Relaxed structures from a DFT study of Au on W's site at the 1/2⟨111⟩ 71° mixed dislocation in W (Im-3m)

They can include metastable forms and reference structures, such as a clean host or a free molecule. Learned potentials proposed many of the starting structures, and made any amorphous part.

The defect in the dipole's cell (AuW608), relaxed in PBEsol with the first 414 atoms held:
609
Lattice="37.532 0 -0.4553 1.2473 31.2353 0.4388 0 0 8.1959" pbc="T T T"
W 36.922 8.81 -0.157
W 33.022 10.916 -0.154
W 36.726 13.341 -0.213
W 25.342 1.913 -0.13
W 33.29 2.059 -0.055
W 29.279 4.149 -0.1
W 21.42 4.219 -0.142
W 37.208 4.397 -0.07
W 25.363 6.362 -0.116
W 33.159 6.452 -0.11
W 17.566 6.561 -0.118
W 29.231 8.595 -0.12
W 21.526 8.669 -0.101
W 25.385 10.83 -0.106
W 17.797 11.057 -0.054
W 37.399 0.061 0.01
W 13.908 8.953 -0.039
W 6.756 9.249 0.12
W 10.371 11.446 0.058
W 6.653 13.708 0.131
W 2.994 11.273 0.212
W 3.523 6.744 0.343
W 3.838 2.419 0.469
W 7.911 0.322 0.568
W 7.907 4.784 0.565
W 15.943 0.062 0.672
W 20.04 2.066 0.737
W 11.978 2.424 0.666
W 35.546 11.012 0.735
W 27.98 1.911 0.811
W 24.043 4.155 0.781
W 31.907 4.207 0.823
W 16.131 4.413 0.751
W 27.957 6.356 0.797
W 20.171 6.474 0.792
W 35.771 6.537 0.798
W 12.288 6.76 0.789
W 24.091 8.611 0.802
W 31.803 8.641 0.783
W 16.423 8.842 0.838
W 27.934 10.818 0.79
W 20.313 10.959 0.836
W 35.968 2.169 0.872
W 12.826 11.303 0.92
W 16.62 13.393 0.892
W 9.076 9.259 1.008
W 9.16 13.718 0.997
W 12.926 15.843 0.955
W 9.161 18.182 1.005
W 5.337 20.39 1.029
W 12.977 20.359 0.983
W 1.452 22.523 1.033
W 9.16 22.655 1.008
W 13.052 24.835 1.013
W 5.264 24.85 1.003
W 1.271 26.945 0.972
W 9.16 27.111 1.008
W 5.193 29.272 0.968
W 13.122 29.267 1.047
W 5.451 11.428 1.072
W 1.678 13.475 1.123
W 5.385 15.907 1.051
W 1.591 18.018 1.079
W 1.912 8.925 1.174
W 2.36 4.516 1.311
W 6.277 6.861 1.318
W 33.258 31.059 1.315
W 2.561 0.18 1.399
W 6.558 2.53 1.437
W 37.383 29.07 1.386
W 10.575 0.283 1.526
W 37.806 20.226 1.523
W 37.581 24.701 1.46
W 14.682 2.297 1.61
W 10.719 4.663 1.593
W 34.229 13.221 1.635
W 37.92 15.684 1.569
W 22.698 1.971 1.667
W 30.627 1.967 1.747
W 26.66 4.128 1.707
W 18.784 4.309 1.671
W 34.549 4.293 1.742
W 22.768 6.404 1.702
W 30.556 6.389 1.712
W 14.949 6.658 1.708
W 26.66 8.584 1.707
W 18.968 8.748 1.732
W 34.368 8.715 1.682
W 30.483 10.849 1.685
W 22.843 10.88 1.731
W 11.452 9.096 1.848
W 15.3 11.17 1.795
W 19.111 13.28 1.779
W 15.421 15.735 1.838
W 7.911 11.514 1.931
W 11.654 13.638 1.864
W 7.902 15.95 1.929
W 11.69 18.141 1.892
W 15.507 20.279 1.878
W 7.886 20.421 1.924
W 4.017 22.598 1.932
W 11.729 22.629 1.912
W 15.649 24.765 1.923
W 7.863 24.883 1.917
W 3.912 27.032 1.891
W 11.777 27.084 1.933
W 7.839 29.327 1.903
W 4.376 9.074 2.019
W 4.16 13.613 1.998
W 4.102 18.114 1.963
W 15.78 29.173 1.978
W 19.877 31.177 2.043
W 0.517 11.131 2.072
W 0.861 6.637 2.158
W 35.952 31.177 2.249
W 5.245 0.282 2.342
W 1.129 2.289 2.257
W 5.096 4.655 2.27
W 9.261 2.533 2.429
W 13.256 0.18 2.469
W 17.369 2.176 2.541
W 9.531 6.867 2.54
W 36.726 13.341 2.519
W 25.342 1.913 2.602
W 29.279 4.149 2.632
W 21.42 4.219 2.59
W 13.451 4.529 2.555
W 25.363 6.362 2.616
W 33.159 6.452 2.622
W 17.566 6.561 2.614
W 29.231 8.595 2.612
W 21.526 8.669 2.631
W 36.922 8.81 2.575
W 25.385 10.83 2.626
W 33.022 10.916 2.578
W 37.399 0.061 2.742
W 33.29 2.059 2.677
W 37.208 4.397 2.662
W 13.908 8.953 2.693
W 17.797 11.057 2.678
W 14.137 13.515 2.74
W 10.371 11.446 2.79
W 10.42 15.925 2.807
W 14.206 18.062 2.78
W 6.628 18.173 2.849
W 10.435 20.409 2.82
W 6.588 22.644 2.835
W 14.294 22.57 2.815
W 2.66 24.786 2.824
W 10.456 24.877 2.831
W 6.541 27.09 2.815
W 2.529 29.18 2.769
W 10.478 29.326 2.844
W 6.756 9.249 2.852
W 2.994 11.273 2.944
W 6.653 13.708 2.863
W 2.88 15.809 2.904
W 2.798 20.323 2.869
W 14.401 27.02 2.856
W 3.523 6.744 3.075
W 3.838 2.419 3.201
W 7.911 0.322 3.3
W 7.907 4.784 3.297
W 15.943 0.062 3.404
W 11.978 2.424 3.398
W 27.98 1.911 3.543
W 20.04 2.066 3.469
W 24.043 4.155 3.513
W 16.131 4.413 3.483
W 27.957 6.356 3.529
W 20.171 6.474 3.524
W 35.771 6.537 3.53
W 12.288 6.76 3.521
W 24.091 8.611 3.534
W 31.803 8.641 3.515
W 27.934 10.818 3.522
W 35.546 11.012 3.467
W 35.968 2.169 3.604
W 31.907 4.207 3.555
W 16.423 8.842 3.57
W 20.313 10.959 3.568
W 16.62 13.393 3.624
W 9.076 9.259 3.741
W 12.826 11.303 3.652
W 9.16 13.718 3.729
W 12.926 15.843 3.687
W 9.161 18.182 3.737
W 12.977 20.359 3.715
W 9.16 22.655 3.74
W 13.052 24.835 3.745
W 5.264 24.85 3.735
W 1.271 26.945 3.704
W 9.16 27.111 3.74
W 5.193 29.272 3.7
W 5.451 11.428 3.804
W 5.385 15.907 3.783
W 1.591 18.018 3.811
W 5.337 20.39 3.761
W 1.452 22.523 3.765
W 13.122 29.267 3.779
W 1.912 8.925 3.906
W 1.678 13.475 3.855
W 2.36 4.516 4.043
W 6.277 6.861 4.05
W 33.258 31.059 4.047
W 2.561 0.18 4.131
W 37.383 29.07 4.118
W 6.558 2.53 4.169
W 37.581 24.701 4.192
W 10.576 0.283 4.258
W 14.682 2.297 4.342
W 10.719 4.663 4.325
W 37.92 15.684 4.301
W 37.806 20.226 4.255
W 22.698 1.971 4.399
W 26.66 4.128 4.439
W 18.784 4.309 4.403
W 22.768 6.404 4.434
W 30.556 6.389 4.444
W 14.949 6.658 4.44
W 26.66 8.584 4.439
W 34.368 8.715 4.414
W 30.483 10.849 4.417
W 34.229 13.221 4.367
W 30.627 1.967 4.479
W 34.549 4.293 4.474
W 18.968 8.748 4.464
W 22.843 10.88 4.463
W 15.3 11.17 4.526
W 19.111 13.28 4.511
W 11.452 9.096 4.58
W 11.655 13.638 4.596
W 15.421 15.735 4.57
W 11.69 18.141 4.624
W 15.507 20.279 4.61
W 11.729 22.629 4.644
W 7.863 24.883 4.649
W 3.912 27.032 4.623
W 7.839 29.327 4.635
W 7.911 11.514 4.663
W 4.16 13.613 4.73
W 7.902 15.95 4.661
W 4.102 18.114 4.695
W 7.886 20.421 4.656
W 4.017 22.598 4.664
W 15.649 24.765 4.655
W 11.777 27.084 4.665
W 15.78 29.173 4.71
W 4.376 9.074 4.751
W 0.517 11.131 4.804
W 19.877 31.177 4.775
W 0.861 6.637 4.89
W 1.129 2.289 4.989
W 5.096 4.655 5.002
W 35.952 31.177 4.981
W 5.245 0.282 5.074
W 13.256 0.18 5.201
W 9.261 2.533 5.161
W 25.342 1.913 5.334
W 17.369 2.176 5.273
W 21.42 4.219 5.322
W 13.451 4.529 5.287
W 25.363 6.362 5.348
W 17.566 6.561 5.346
W 9.53 6.866 5.272
W 29.231 8.595 5.344
W 36.922 8.81 5.307
W 33.022 10.916 5.31
W 36.726 13.341 5.251
W 33.29 2.059 5.409
W 29.279 4.149 5.364
W 37.207 4.397 5.394
W 33.159 6.452 5.354
W 21.526 8.669 5.363
W 13.908 8.953 5.425
W 25.385 10.83 5.358
W 17.797 11.057 5.41
W 37.399 0.061 5.474
W 10.371 11.446 5.522
W 14.137 13.515 5.472
W 10.42 15.925 5.539
W 14.206 18.062 5.511
W 14.294 22.57 5.547
W 6.541 27.09 5.547
W 2.529 29.18 5.501
W 6.756 9.249 5.584
W 6.653 13.708 5.595
W 2.88 15.809 5.636
W 6.628 18.173 5.581
W 2.798 20.323 5.601
W 10.435 20.409 5.552
W 6.588 22.644 5.567
W 2.66 24.786 5.556
W 10.456 24.877 5.563
W 14.401 27.02 5.588
W 10.478 29.326 5.576
W 2.994 11.273 5.676
W 3.523 6.744 5.807
W 3.838 2.419 5.933
W 7.911 0.322 6.032
W 7.907 4.784 6.029
W 15.943 0.062 6.136
W 11.978 2.424 6.13
W 20.04 2.066 6.201
W 24.043 4.155 6.245
W 16.131 4.413 6.215
W 31.803 8.641 6.246
W 35.546 11.012 6.199
W 27.98 1.911 6.275
W 35.968 2.169 6.336
W 31.907 4.207 6.287
W 27.957 6.356 6.261
W 20.171 6.474 6.256
W 35.771 6.537 6.262
W 12.288 6.76 6.253
W 24.091 8.611 6.266
W 16.423 8.842 6.302
W 27.934 10.818 6.254
W 20.313 10.959 6.3
W 12.826 11.303 6.384
W 16.62 13.393 6.356
W 12.926 15.843 6.419
W 12.977 20.359 6.447
W 1.271 26.945 6.436
W 5.193 29.272 6.432
W 9.076 9.26 6.472
W 5.451 11.428 6.536
W 9.16 13.718 6.46
W 5.385 15.907 6.515
W 1.591 18.018 6.543
W 9.161 18.182 6.469
W 5.337 20.39 6.493
W 1.452 22.523 6.497
W 9.16 22.655 6.472
W 13.052 24.835 6.477
W 5.264 24.85 6.467
W 9.16 27.111 6.472
W 13.122 29.267 6.511
W 1.912 8.925 6.638
W 1.678 13.475 6.587
W 2.36 4.516 6.775
W 6.277 6.861 6.782
W 33.258 31.059 6.779
W 2.561 0.18 6.863
W 6.558 2.53 6.901
W 37.581 24.701 6.924
W 37.383 29.07 6.85
W 10.575 0.283 6.99
W 37.92 15.684 7.033
W 37.806 20.226 6.987
W 22.698 1.971 7.132
W 14.682 2.297 7.074
W 18.784 4.309 7.135
W 10.719 4.663 7.057
W 34.368 8.715 7.146
W 30.483 10.849 7.149
W 34.229 13.221 7.099
W 30.627 1.967 7.211
W 26.66 4.128 7.171
W 34.549 4.293 7.206
W 22.768 6.404 7.166
W 30.556 6.389 7.176
W 14.949 6.658 7.172
W 26.66 8.584 7.171
W 18.968 8.748 7.196
W 22.843 10.88 7.195
W 19.111 13.28 7.243
W 11.452 9.096 7.312
W 15.3 11.17 7.259
W 11.654 13.638 7.328
W 15.421 15.735 7.302
W 15.507 20.279 7.342
W 7.911 11.514 7.395
W 7.902 15.95 7.393
W 4.102 18.114 7.427
W 11.69 18.141 7.356
W 7.886 20.421 7.388
W 4.017 22.598 7.396
W 11.729 22.629 7.376
W 15.649 24.765 7.387
W 7.863 24.883 7.381
W 3.912 27.032 7.355
W 11.777 27.084 7.397
W 15.78 29.173 7.442
W 7.839 29.327 7.367
W 4.376 9.074 7.483
W 0.517 11.131 7.536
W 4.16 13.613 7.462
W 19.877 31.177 7.507
W 0.861 6.637 7.622
W 1.129 2.289 7.721
W 5.096 4.655 7.734
W 35.952 31.177 7.713
W 5.245 0.282 7.806
W 13.256 0.18 7.933
W 9.261 2.532 7.893
W 17.369 2.176 8.005
W 13.451 4.529 8.019
W 9.531 6.866 8.004
W 14.137 13.515 8.204
W 14.206 18.062 8.244
W 2.529 29.18 8.234
W 10.42 15.925 8.271
W 6.628 18.173 8.313
W 2.798 20.323 8.333
W 10.435 20.409 8.284
W 6.588 22.644 8.299
W 14.294 22.57 8.279
W 2.66 24.786 8.288
W 10.456 24.877 8.295
W 14.401 27.02 8.32
W 6.541 27.09 8.279
W 10.478 29.326 8.308
W 2.88 15.809 8.368
W 29.192 13.066 -0.136
W 21.614 13.177 -0.068
W 22.379 26.701 0.157
W 22.566 31.056 0.245
W 26.38 24.418 0.283
W 26.562 28.709 0.294
W 30.576 30.959 0.374
W 30.728 26.588 0.458
W 34.692 28.951 0.458
W 35.303 20.108 0.645
W 34.961 24.603 0.558
W 35.432 15.555 0.689
W 31.658 17.63 0.72
W 31.45 22.169 0.704
W 24.13 13.096 0.82
W 31.718 13.126 0.751
W 27.919 15.289 0.785
W 24.165 17.596 0.84
W 27.9 19.73 0.776
W 24.386 22.134 0.806
W 20.398 15.502 0.873
W 16.708 17.959 0.933
W 20.52 20.067 0.91
W 16.852 22.491 0.979
W 20.88 24.578 0.999
W 17.038 26.93 1.042
W 25.105 26.579 1.134
W 21.141 28.939 1.104
W 25.245 30.957 1.192
W 29.267 28.713 1.285
W 29.523 24.376 1.409
W 33.461 26.723 1.408
W 33.907 22.315 1.547
W 34.14 17.765 1.593
W 26.659 13.058 1.708
W 30.435 15.333 1.663
W 26.663 17.522 1.712
W 30.368 19.814 1.65
W 26.746 22.001 1.685
W 22.893 15.392 1.755
W 19.201 17.844 1.817
W 22.993 19.934 1.776
W 19.394 22.395 1.867
W 23.545 24.475 1.922
W 19.694 26.824 1.96
W 23.844 28.813 2.054
W 27.909 30.918 2.149
W 27.925 26.47 2.172
W 31.984 28.822 2.25
W 36.145 26.841 2.331
W 36.431 22.428 2.417
W 32.295 24.493 2.378
W 32.94 15.432 2.542
W 36.626 17.897 2.473
W 32.821 19.971 2.507
W 29.191 13.066 2.596
W 25.398 15.312 2.635
W 29.162 17.539 2.582
W 25.447 19.791 2.64
W 29.048 21.978 2.621
W 21.614 13.177 2.664
W 17.909 15.619 2.722
W 21.685 17.718 2.695
W 21.918 22.283 2.727
W 18.022 20.181 2.763
W 18.257 24.678 2.828
W 22.377 26.704 2.89
W 18.454 29.061 2.904
W 26.332 24.394 2.961
W 26.562 28.708 3.026
W 22.565 31.057 2.977
W 30.576 30.959 3.106
W 30.725 26.583 3.187
W 34.692 28.95 3.19
W 34.96 24.602 3.29
W 35.432 15.555 3.421
W 35.302 20.107 3.377
W 31.428 22.169 3.442
W 31.717 13.126 3.483
W 27.919 15.289 3.516
W 31.656 17.629 3.452
W 27.902 19.728 3.514
W 24.131 13.097 3.552
W 20.398 15.503 3.605
W 24.168 17.604 3.573
W 20.517 20.067 3.641
W 24.363 22.127 3.554
W 16.709 17.959 3.665
W 16.851 22.491 3.711
W 20.877 24.579 3.731
W 17.039 26.929 3.774
W 21.141 28.938 3.837
W 25.114 26.574 3.871
W 25.246 30.957 3.924
W 29.265 28.711 4.018
W 29.547 24.378 4.145
W 33.463 26.723 4.138
W 34.139 17.765 4.325
W 33.907 22.313 4.275
W 26.659 13.057 4.44
W 30.436 15.332 4.394
W 26.659 17.519 4.443
W 30.359 19.819 4.385
W 26.712 21.97 4.41
W 22.894 15.392 4.486
W 19.2 17.845 4.548
W 22.985 19.924 4.504
W 19.393 22.395 4.596
W 23.546 24.478 4.65
W 19.693 26.824 4.693
W 23.844 28.814 4.787
W 27.919 26.453 4.904
W 27.91 30.917 4.882
W 31.984 28.822 4.98
W 36.43 22.428 5.15
W 32.303 24.495 5.107
W 36.145 26.841 5.063
W 36.626 17.897 5.205
W 32.818 19.969 5.238
W 29.192 13.066 5.328
W 32.94 15.431 5.274
W 29.165 17.53 5.314
W 21.614 13.177 5.397
W 25.4 15.313 5.366
W 21.682 17.719 5.429
W 25.446 19.79 5.385
W 29.027 21.998 5.367
W 17.91 15.619 5.454
W 18.02 20.181 5.495
W 21.891 22.279 5.462
W 18.255 24.678 5.56
W 22.381 26.702 5.625
W 18.453 29.062 5.637
W 26.322 24.354 5.673
W 22.564 31.058 5.71
W 26.563 28.705 5.759
W 30.576 30.959 5.838
W 30.735 26.59 5.915
W 34.693 28.951 5.922
W 34.96 24.602 6.022
W 35.301 20.108 6.108
W 31.718 13.126 6.215
W 27.918 15.289 6.248
W 35.432 15.554 6.153
W 31.656 17.634 6.185
W 27.902 19.714 6.244
W 31.434 22.169 6.164
W 24.131 13.097 6.285
W 20.398 15.503 6.337
W 24.163 17.595 6.301
W 24.307 22.122 6.261
W 16.708 17.959 6.397
W 20.517 20.064 6.374
W 16.852 22.491 6.444
W 20.875 24.58 6.463
W 17.038 26.93 6.506
W 25.119 26.56 6.602
W 21.141 28.939 6.569
W 29.266 28.712 6.749
W 25.246 30.956 6.655
W 29.596 24.387 6.871
W 33.463 26.725 6.87
W 33.905 22.314 7.006
W 30.435 15.334 7.125
W 34.14 17.765 7.057
W 30.359 19.822 7.118
Au 26.735 22.093 7.127
W 26.659 13.058 7.172
W 22.894 15.393 7.22
W 26.659 17.515 7.177
W 22.99 19.928 7.239
W 19.199 17.844 7.281
W 19.396 22.395 7.332
W 23.551 24.463 7.384
W 19.694 26.825 7.425
W 23.844 28.813 7.515
W 27.934 26.46 7.63
W 27.91 30.919 7.614
W 31.984 28.823 7.713
W 32.306 24.498 7.844
W 36.145 26.842 7.795
W 36.626 17.897 7.937
W 36.428 22.428 7.881
W 32.939 15.432 8.006
W 29.167 17.532 8.048
W 32.822 19.967 7.969
W 25.4 15.313 8.1
W 25.445 19.787 8.11
W 29.095 21.992 8.101
W 17.909 15.619 8.186
W 21.684 17.723 8.16
W 18.023 20.182 8.227
W 21.907 22.281 8.2
W 18.256 24.678 8.292
W 18.453 29.062 8.369
